Computed values

r²SCAN predicts that C8H6AgNO2 (space group P21/c, monoclinic) has a r2SCAN band gap without spin-orbit coupling of 2.29 eV.
r2SCAN+rVV10 predicts that Cs4S13Tc6 (space group C2/c, monoclinic) has an average Bader charge of Cs of 0.82 e, an average Bader charge of Tc of 0.91 e and an average Bader charge of S of -0.67 e.